DFT results

At the r2SCAN+rVV10 level, ThHTeI in R3m (at 600 K) shows a grain-interior phonon thermal conductivity parallel to a at 100 nm grain size of 3.0 W m⁻¹ K⁻¹, an intragrain lattice thermal conductivity along b for a grain size of 100 nm of 3.0 W m⁻¹ K⁻¹ and a lattice thermal conductivity κL of an individual 100 nm crystallite along the c axis of 0.42 W m⁻¹ K⁻¹.